- CsReO2Cl4 (P21/c): r²SCAN modulus of elasticity in shear 4.1 GPa, E-modulus 10.6 GPa, transverse contraction ratio 0.30, density 3.87 g cm⁻³, bulk modulus 8.5 GPa, universal anisotropy index (5G_V/GR + KV/KR − 6) 0.45